DFT results

Formula & Symmetry & System & Theory & Remark & Isotropic hyperfine coupling A$_{iso}$ of the ⁷³Ge nucleus [MHz] & ⁷³Ge axial hyperfine parameter b (defined by A∥ = a + 2b) [MHz] \\
\hline
zinc-blende Si$_{0.5}$Ge$_{0.5}$ & F$\bar{4}$3m & Hg substituting for Si, an ordered alloy, charge -1, spin 1/2, about Cs symmetry, nucleus: Ge with 3 Si at 2.36 to 2.39 Å and 1 Hg at 2.51 Å, 4.1 Å from the atom with the most spin, mean of 2 alike & HSE & sensitive to the k-mesh; the isotropic part lacks core polarization & -3.39 & -2.17 \\
diamond-cubic Ge & Fd-3m & Hg on Ge's site, at the measured lattice, charge 0, spin 1, about C3v symmetry, nucleus: Ge with 4 Ge at 2.44 to 2.46 Å, 4.01 Å from the atom with the most spin, mean of 6 alike & HSE & the ground state is unsure; probably depends on the cell's size; sensitive to the k-mesh; the isotropic part lacks core polarization & -0.38 & -1.03 \\
α-Al$_{2}$O$_{3}$ & R$\bar{3}$c & defect pair of Ge substituting for Al and N substituting for O, charge -1, spin 1/2, about C1 symmetry, nucleus: Ge with 1 N at 1.79 Å and 4 O at 1.98 to 2.21 Å, part of the defect and with the most spin & HSE & this charge is never the stable one; the isotropic part lacks core polarization & -1298 & -11.8 \\
rutile GeO$_{2}$ & P4$_{2}$/mnm & Rh substituting for Ge, charge 0, spin 1/2, about D2h symmetry, nucleus: Ge with 6 O at 1.88 to 1.91 Å, 3.44 Å from the atom with the most spin, mean of 4 alike & HSE & the isotropic part lacks core polarization & 0.53 & -0.04 \\